DFT results

We ran HSE06 on r2SCAN geometries on a Zn atom (bonded to 5 O; to 4 O without the defect; 2.65 Å from the defect) at interstitial H (charge -1; as a hydroxyl; nearest metals Zn at 2.1 Å, Ga at 2.4 Å, In at 2.5 Å, Zn at 2.6 Å and Zn at 2.7 Å) in a-InGaZnO4 (remark: such values missed their lab check; a learned potential made the glass; metals trap two of the electrons, and in HSE06 such forms are almost never as stable as charge +1; includes a lasting rearrangement of the glass) and found that its ⁶⁷Zn quadrupole coupling C_Q (eQV_zz/h) is -16.0 MHz.